Simulation summary

## Ti2MnRh (Fm-3m, No. 225)
DFT (r2SCAN) results
magnetic moment: 0.0 Bohr magnetons per atom

## Li4SeO5 (C2/c, No. 15)
hybrid DFT (HSE06) results
magnetic moment: 0.0 Bohr magnetons per atom

## double perovskite Sr2YSbO6
DFT (r2SCAN) results
magnetic moment: 0.0 Bohr magnetons per atom

## Ce5Ga2Ge (I4/mcm, No. 140)
DFT (r2SCAN) results
remark: the magnetic order is undecided
magnetic moment: 0.9 Bohr magnetons per atom

## Ge2Te3 (P-31m, No. 162)
rev-vdW-DF2 results
magnetic moment: 0.0 Bohr magnetons per atom

## CsLiSO3·2H2O (Cm, No. 8)
DFT (r2SCAN) results
magnetic moment: 0.0 Bohr magnetons per atom

## Li2SbF5 (Cm, No. 8)
DFT (r2SCAN) results
magnetic moment: 0.0 Bohr magnetons per atom

## Ti3Mn2Ag (P4/mmm, No. 123)
DFT (r2SCAN) results
magnetic moment: 0.0 Bohr magnetons per atom

## Mg3HgTe4 (I-42m)
DFT (r2SCAN) results
magnetic moment: 0.0 Bohr magnetons per atom

## MnFeGa2 (P4/mmm)
DFT (r2SCAN) results
magnetic moment: 0.2 Bohr magnetons per atom

## AgZn2GaS4 (Pmn21, No. 31)
DFT (r2SCAN) results
magnetic moment: 0.0 Bohr magnetons per atom

## lead hexafluorosilicate (R-3, No. 148)
DFT (r2SCAN) results
magnetic moment: 0.0 Bohr magnetons per atom

## Cs2SiP2 (Ibam, No. 72)
DFT (r2SCAN) results
magnetic moment: 0.0 Bohr magnetons per atom

## Ru4Ir5 (R-3m, No. 166)
DFT (r2SCAN) results
magnetic moment: 0.0 Bohr magnetons per atom

## ThGeSe (I4/mmm, No. 139)
DFT (r2SCAN) results
magnetic moment: 0.0 Bohr magnetons per atom

## Sc2Mg2Ni (I4/mmm, No. 139)
DFT (r2SCAN) results
magnetic moment: 0.0 Bohr magnetons per atom